Simulation summary

With DFT-PBEsol, we obtain for a neutral missing magnesium atom in tetragonal MgMnPd6 (I4mm, tetragonal) (32-atom supercell) a N(E) within ~0.4 eV of EF of 0.918 states/eV per atom, a spin polarization near EF of 8.51 % and a maximum local spin moment of 3.952 μ_B.
Calculations on a neutral missing strontium atom (12-fold site) in orthorhombic Sr3Zn2Sn2 (Immm, orthorhombic) (35-atom supercell) with r2SCAN+SOC yield a N(E) within ~0.4 eV of EF of 0.485 states/eV per atom.
Calculations on a substitutional yttrium impurity at the titanium site in titanium(IV) oxide-II (1/8 substitution) with MACE-MPA-0+D3(BJ) (machine-learned potential) yield an energy of substitution of 0.42 eV.
Calculations on RbNa2SbO4 (I-42m) with MACE-MPA-0 (machine-learned potential) yield a wavenumber of the lowest-lying optical phonon at the Brillouin zone centre (negative if imaginary) of 80.10 cm⁻¹.
Calculations on neutral gallium on the aluminum site (next to 2 As and 2 P) in tetragonal GaAl4P2As3 (I-4m2, tetragonal) (50-atom cell, μi = μi(pure element)) with r2SCAN+D3(BJ) (remark: doubtful: it includes the strain energy of another functional's geometry) yield an energy of formation of 0.38 eV.
Calculations on the tetragonal Sc5RhPd4(110) surface (P4/mmm, tetragonal) (film 9.2 angstroms in thickness) with DFT-PBEsol yield a vacuum work function of 3.72 eV.
With BEEF-vdW, we obtain for Nb substituting for Au (next to 10 Au and 2 Sn) in Au5Sn (R32) (1 in 20) (remark: doubtful: it includes the strain energy of another functional's geometry) an energy of substitution of 0.42 eV.
With r2SCAN+D3(BJ), we obtain for an atomically thin sheet of rhombohedral Sb2SSe2 (R3m, rhombohedral) (3 monolayers) (remark: doubtful) an ionization potential of 5.89 eV.
Calculations on Tl5InS4 (C2/m) with DFT-HSE06 yield a calculated Eg^dir of 1.747 eV.
With PBEsol+DMFT, we obtain for C substituting for N (site 1 of 3) in Ta3V2N5 (P-6m2) (1 in 20) a largest local d moment surviving at long times in the paramagnet of 0.111 μ_B and a max. instantaneous d moment of 1.694 μ_B.
Calculations on orthorhombic Hf2B3 (Cmcm, orthorhombic) with HSEsol yield a calculated band gap of 0.00 eV.
With optB86b-vdW, we obtain for a substitutional bismuth impurity at the silicon site (site 2 of 5) in triclinic CaSi2O5 (1/8 substitution) a cell spin magnetic moment of 1 μ_B and a maximum local spin moment of 0.166 μ_B.